threefold-coordinated F adjacent to Ti in polar HfO2 at Δμ(O) = −4 eV was studied in VASP (HSE06 single points, Freysoldt), where its thermal trap depth of the first electron equals 2.87 eV, its structural relaxation energy associated with the first electron equals 0.884 eV and its binding energy (BE) equals 0.0523 eV.